Simulation summary

| Formula | System | Method | Remark | q(EF = E_VBM), GaN [e] | q(EF = E_CBM), GaN [e] |
|---|---|---|---|---|---|
| interstitial O near SiO2-covered polar faces of GaN | 0.1 Å into the GaN from interface 1, the Ga face, (0001), of GaN against SiO2, bonded to 2 Si at charge 0, bonded to 2 Ga at charge -2 | r2SCAN meta-GGA | one site in one model; shallow levels aren't counted; the defect moves or rebonds away from this site | 0.00 | -2 |